cubic La2O3 (Ia-3), Pd on La's site, on the 8a site with 6 O neighbours at a mean 2.45 Å / DD-RSH-CAM (remark: a further charge may be stable) / minimum stable charge q_min: -3 e
cristobalite-like GeSe2 (I-42d), boron interstitial (B(i)) / r2SCAN+rVV10 with HSE06 band edges (remark: a lower state may be missing; a further charge may be stable) / minimum stable charge q_min: -3 e
MgZnO2 (Pmc21), rhodium dopant on a zinc site (Rh(Zn)), ordered alloy / r2SCAN with HSE06 band edges / minimum stable charge q_min: 0.00 e
Ga7AlAs8 (F-43m), iron interstitial (Fe(i)), ordered alloy / r2SCAN with HSE06 band edges (remark: a lower state may be missing) / minimum stable charge q_min: 0.00 e
zircon-type HfSiO4, argon interstitial (Ar(i)) / HSE06 hybrid DFT (remark: the carriers may be the host's own; a lower state may be missing; this method missed its lab check) / minimum stable charge q_min: -2 e
Ga3AlP4 (P-43m), zinc interstitial (Zn(i)), ordered alloy / r2SCAN with HSE06 band edges (remark: a further charge may be stable; a lower state may be missing; the guest may have taken a host atom's site) / minimum stable charge q_min: 0.00 e